Computed values

Q: What does DFT (PBEsol) give for a (111)-oriented surface of Y₂Ni₆B (yttrium nickel boride) (Fm-3m) (13.4 Å slab)?
A: The computed electronic band gap is 0.0 eV.

Task: estimate the HSE06 hybrid DFT result for a (100) film of CaPd4In2 (about 8 Å thick (on the ordered crystal's own axes), with Tl for the outermost In).
Answer: computed electronic band gap 0.0 eV